Simulation summary

Task: estimate the PBE0-D3(BJ) on a saddle from the learned potential OrbMol-v2 result for the gas-phase silylation Pt(CH3)3Cp + SiH4 → Pt(SiH3)(CH3)2Cp + CH4 (remark: not checked against measurements; DFT didn't confirm this saddle).
Answer: transition-state electronic energy relative to the separated reactants (singlet path, step 2 of 2) 102.1 kJ/mol

Task: estimate the rev-vdW-DF2 result for Al–acac bond scission in Al(acac)(CH3)* yielding Al(CH3)* + acac* on Al-terminated NiAl(100) (acac: acetylacetonate) (remark: this method missed its lab check).
Answer: activation barrier from the adsorbed reactant 0.97 eV

Q: What does RPBE give for a cluster of 2 Bi atoms on the bare RuO2(110) surface (most favorable adsorption geometry found, cluster unreacted with the surface) (remark: the same calculation in r2SCAN+rVV10 missed its lab check; the slab's magnetism may be an artefact)?
A: The binding energy per atom against isolated adatoms (positive if bound) is 0.55 eV, the energy to detach one atom as an isolated adatom is 1.10 eV and the binding energy per atom against free atoms (positive if bound) is 2.25 eV.

Task: estimate the PBEsol on HSE06 geometries result for the V_O–V_O complex in zircon-type ZrSiO4 (charge +1, spin 1/2, about C2v symmetry, nucleus: Zr with 6 O at 2.11 to 2.23 Å, 2.95 Å from the atom with the most spin) (remark: not checked against measurements).
Answer: quadrupole coupling eQVzz/h of ⁹¹Zr -39.4 MHz

Q: What does r2SCAN+rVV10 give for the band of the torsion of OH bonded to Ge (2 modes per cell) on Ge(100)-(2×1), with one OH and one H on each dimer, and every OH on the same side of the row (1.3 nm² cell) (remark: not checked against measurements)?
A: The infrared intensity (per cell, field normal to the surface) is 14 km/mol.

Task: estimate the DD-PBE0 result for O vacancy in amorphous In–Ga–Zn–O with a cation ratio In:Ga:Zn of 1:4:1 (remark: a learned potential made the glass; not checked against measurements).
Answer: standard deviation over sites of the lowest single-hop barrier (charge +2, the vacancy moves) 0.27 eV

Task: estimate the PBEsol ΔSCF on HSE06 geometries result for an O atom (bonded to 1 Si at 1.64 Å, 1 Zr at 2.18 Å and 1 Hf at 2.27 Å; 2.9 Å from the defect's centre; 0.1 Å into the orthorhombic Hf0.5Zr0.5O2 from the interface) at an O vacancy with added Cl (charge -1; 0.1 Å into the amorphous SiO2 from the interface) in a stack of orthorhombic-phase (100) Hf0.5Zr0.5O2 on top of a-SiO2 (remark: atoms' shifts narrowly missed their lab check; one small model of the interface; the alloy is an ordered stand-in; includes a wider rearrangement of the stack; atoms move off their sites).
Answer: core-level O 1s binding-energy shift (relative to the same atom without the defect) -2.07 eV, initial-state part of the O 1s shift (relative to the same atom without the defect) -1.68 eV and final-state (screening) part of the O 1s shift (relative to the same atom without the defect) -0.39 eV

Task: estimate the r2SCAN+rVV10 result for Cl/Si(111), coverage 15.6 Cl nm⁻², adsorbed on the clean 2×2 adatom/rest-atom reconstruction (1.53 nm² surface cell) (remark: a rebuilt layer, which a real surface needn't reach).
Answer: mean Bader charge before the modification (surface Si bonded to 1 Cl of the added atoms) -0.07 e, mean length of the intact back bonds to Si before the modification (surface Si bonded to 1 Cl of the added atoms) 2.400 Å and mean length of the intact back bonds to Si after the modification (surface Si bonded to 1 Cl of the added atoms) 2.350 Å

Task: estimate the RPBE//rev-vdW-DF2 result for Mo((CH3)3CN)2(ads) → Mo((CH3)3CN)(ads) + (CH3)3CN(ads) on Mo5Si3(110), Si termination (remark: this method puts whole depositions too far uphill).
Answer: reaction energy (each species adsorbed separately) -0.27 eV

Task: estimate the r2SCAN molecular dynamics result for the phosphorus recoil atom in gallium monophosphide in F-43m (single 39.1 eV recoil along [0.32 -0.48 1] in a 144-atom cell at 0 K, 4-fold Ga coordination, launched 26° from the vector to a bonded neighbour, initial line of flight passing 1.0 Å from the Ga atom 2.1 Å ahead) (remark: may be off, as a trajectory didn't conserve energy well).
Answer: kinetic energy of the struck atom (at 433.76 fs) 0.09 eV, kinetic energy of the struck atom (at 653.52 fs) 0.35 eV, kinetic energy of the struck atom (at 976.95 fs) 0.05 eV and kinetic energy of the struck atom (at 1467.4 fs) 0.04 eV

Task: estimate the one-shot HSE06 on r2SCAN+rVV10 orbitals and geometries result for an unsupported w-ZnO(10-10) film (P6_3mc, 6 cation layers) (2×1, no adsorbates, 1 Ga_Zn + 1 N_O / 34 Å², dopants in cation layer 2 counted from the surface) (remark: not checked against measurements; the k-mesh can miss a band edge).
Answer: ionisation energy (face near the dopants) 6.64 eV, ionisation energy (far face) 6.80 eV, electron affinity (face near the dopants) 4.35 eV, electron affinity (far face) 4.52 eV and calculated band gap (counting any surface states) 2.28 eV

Task: estimate the r2SCAN on HSE06 geometries result for Hf on Al's site next to Zr on Al's site in wurtzite AlN in P63mc (charge -1, spin 1/2, about Cs symmetry, nucleus: Zr with 5 N at 2.11 to 2.67 Å, part of the defect and with the most spin) (remark: hardly checked against measurements for such a metal; the orbital term is left out, and may be large; the isotropic part lacks core polarization; in a test radical the isotropic part was over 25% off the all-electron value).
Answer: axial ⁹¹Zr hyperfine coupling b (A∥ = a + 2b) 8.88 MHz

Q: What does PBEsol on HSE06 geometries give for the Nb_Zr–Sc_Zr complex in monoclinic zirconium(IV) oxide (charge -1, spin 1/2, about C1 symmetry, nucleus: Nb with 7 O at 1.96 to 2.31 Å, part of the defect and with the most spin) (remark: not checked against measurements)?
A: The quadrupole coupling eQVzz/h of ⁹³Nb is 102 MHz.

Q: What does rev-vdW-DF2 give for Ta(CH3O)5(NH2) adsorbed on N-terminated ε-TaN(10-11) (remark: some starts fell apart, so it may be short-lived)?
A: The net Bader charge on the adsorbate is -1.04 e, the work function change on adsorption (one adsorbate per 1.96 nm²) is -0.99 eV and the highest harmonic wavenumber of the adsorbate is 3445 cm-1.

Q: What does rev-vdW-DF2 give for CHC* → C2* + H* on Ru(10-15) already carrying 8.9 × 10¹⁴ O adatoms/cm² (surface cell area 1.35 nm²) (remark: the layer rearranges into a higher form than its reference, and a lower one may exist; the search may have missed a lower arrangement of the layer)?
A: The C-H distance in the transition state (breaking bond) is 1.57 Å, the magnitude of the transition state's imaginary frequency (rigid slab) is 725 cm-1, the net Bader charge on the adsorbate in the transition state is -0.79 e and the zero-point correction to the forward barrier is -0.13 eV.

Task: estimate the RPBE//rev-vdW-DF2 result for SiH2Cl2 adsorbed on Si-terminated C54-TiSi2(111) precovered with 4.4 CH3CH(CH3)O per nm² (1.36 nm² cell) (remark: the search may have missed a lower arrangement of the layer; a rough estimate, and no saddle).
Answer: energy to press the molecule through the layer, relative to the gas 2.77 eV

Task: estimate the rev-vdW-DF2//r2SCAN+rVV10 result for GaMe3 adsorbed on fluorinated anatase TiO2(001), with 4.7 terminal F per nm² (intact molecule, surface coverage 0.78 nm^-2) (remark: not checked against measurements; the real surface's reconstruction is left out).
Answer: adsorption energy (negative if bound) -0.56 eV

Q: What does r2SCAN+rVV10 give for the band of the antisymmetric deformation of CH3 bonded to Si (4 modes per cell) at the reacting site after the step O-H* + SiMe3(OEt) → O-SiMe2(OEt)* + CH4 on amorphous SiO2 with 4.1 OH per nm² (1.5 nm² cell) (remark: such values missed their lab check in r2SCAN+rVV10; one small patch, and a learned potential made the glass; the product may have lower forms)?
A: The harmonic wavenumber (intensity-weighted mean) is 1445 cm-1 and the harmonic wavenumber with D in place of H is 1042 cm-1.

Q: What does HISS give for the Ba_Hf–Ta_Hf complex in monoclinic hafnium(IV) oxide (N↑ − N↓ equivalent to 0 μB at q = -1 and 1 μB at q = -2) (remark: such values missed their lab check)?
A: The vertical photoionization energy (electron release from charge -2) is 2.07 eV.

Task: estimate the optB86b-vdW result for an antiparallel bilayer of H-WTe2 on HfS2 in AbC BaB stacking (anion positions in capital letters, lowest plane first, strained to remove the lattice mismatch) (remark: not checked against measurements; rough, as the gap is nearly or fully closed).
Answer: electrostatic potential step (vacuum above minus below) 440.7 mV, interlayer shear mode of rigid layers 9.4 cm-1 and interlayer breathing mode of rigid layers 26.3 cm-1

Q: What does HSE06 ΔSCF on r2SCAN geometries give for a Ga atom (neighbours O at 1.83, 1.87, 1.89 and 2.24 Å; H at 1.72 Å; nearest metal Ga at 2.85 Å; 1.72 Å from the defect) at an O vacancy holding one H (charge -1; as H on metal; the missing O was bonded to 1 In and 3 Ga; nearest metals Ga at 1.7 Å, Ga at 1.9 Å, Ga at 2.2 Å, In at 2.5 Å and Ga at 3.4 Å) in a-InGaO (In:Ga = 1:2) (remark: not checked against measurements; a learned potential made the glass; it may ionize in a larger cell; metals trap two of the electrons, and in HSE06 such forms are almost never as stable as charge +1; without the cell's charged background, about 0.2 eV higher per unit of positive charge)?
A: The core-level Ga 2p binding-energy shift (relative to its element's mean in the defect-free film) is -0.11 eV.

Task: estimate the PBEsol result for the amorphous phase of Ru45W30N25 (melt-quench model) (remark: a learned potential made the glass).
Answer: shortest distance from N to the nearest N 2.43 Å, shortest distance from N to the nearest W 1.90 Å, shortest distance from N to the nearest Ru 1.92 Å, shortest distance from W to the nearest W 2.59 Å, shortest distance from W to the nearest Ru 2.39 Å and shortest distance from Ru to the nearest Ru 2.37 Å

Task: estimate the r²SCAN result for an In atom (bonded to 6 O; 3.40 Å from the defect) (the higher in shift of 2 such) at an O vacancy holding one H (charge +1; as H on metal; the missing O was bonded to 2 In and 1 Ga; nearest metals In at 1.9 Å, In at 2.1 Å, Ga at 2.7 Å, Ga at 3.1 Å and Ga at 3.4 Å) in amorphous mixed oxide of indium, gallium and zinc in the atomic proportions 3:2:1 (remark: not checked against measurements; a learned potential made the glass; without the cell's charged background, about 0.2 eV higher per unit of positive charge; with the core hole its sign may differ).
Answer: initial-state In 1s binding-energy shift (relative to its element's mean in the defect-free film) -0.20 eV and initial-state In 1s binding-energy shift (relative to the same atom without the defect) -0.08 eV

Q: What does PBEsol ΔSCF on r2SCAN geometries give for the Se_S–Se_S complex in 2H-moly disulfide in P63/mmc (2H polytype, at the measured lattice, charge 0, atom: Mo with 4 S at 2.40 Å and 2 Se at 2.51 Å, 2.5 Å from the defect) (remark: such values missed their lab check, which had only other elements)?
A: The core-level Mo 3d binding-energy shift (relative to the perfect crystal) is -0.14 eV.